Computed values

RPBE//rev-vdW-DF2 gives the reaction Ru(tmm)(CO)3* → Ru(CH2C(CH)CH2)(CO)3* + H* on Ru(0001) precovered with 7.5 NH per nm² (1.59 nm² cell, tmm: trimethylenemethane) (remark: the reactant is unbound in this method, so this means little) an ETS − EIS, with the adsorbed reactant as initial state of 0.50 eV. r²SCAN+rVV10//rev-vdW-DF2 predicts that the reaction SiH* → H* + Si* on Si/Ti-terminated C54-TiSi2(131) (axes a < b < c) (remark: the same calculation in rev-vdW-DF2 missed its lab check) has an ETS − EIS, with the adsorbed reactant as initial state of 0.22 eV. optB88-vdW//rev-vdW-DF2 gives the reaction Mo((CH3)3CN)2(N(CH3)2)2* → Mo((CH3)3CN)(N(CH3)2)2* + (CH3)3CN* on Mo(110) precovered with 2.3 (CH3)3CN per nm² (1.75 nm² cell) (remark: the same calculation in rev-vdW-DF2 missed its lab check on clean surfaces' barriers) an ETS − EIS, with the adsorbed reactant as initial state of 0.78 eV, an energy of the activated complex relative to the reactant in the gas phase of -0.94 eV and a ΔΔE_TS (covered − clean, each vs. gas phase) of 3.30 eV. rev-vdW-DF2 predicts that NHN* → N2* + H* on Ir(211) (remark: this method missed its lab check) has an ETS − EIS, with the adsorbed reactant as initial state of 0.82 eV. RPBE//rev-vdW-DF2 predicts that NH2NH* → NH2N* + H* on Rh(111) has an ETS − EIS, with the adsorbed reactant as initial state of 1.24 eV. RPBE//rev-vdW-DF2 gives the decomposition of CHNH* to CH* + NH* on the Si-terminated (10-11) facet of hexagonal-phase MoSi2 (remark: the barrier may be too low, as DFT didn't follow the whole path) an ETS − EIS, with the adsorbed reactant as initial state of 1.16 eV. r²SCAN+rVV10//rev-vdW-DF2 predicts that Al(CH3)2ClF* → Al(CH3)ClF* + CH3* on Al/Ir-terminated IrAl(110) (remark: the same calculation in rev-vdW-DF2 missed its lab check; the saddle has no imaginary mode on a rigid slab; the barrier may be too low, as DFT didn't follow the whole path; the top lies below the separated reactants or products) has an ETS − EIS, with the adsorbed reactant as initial state of -0.04 eV.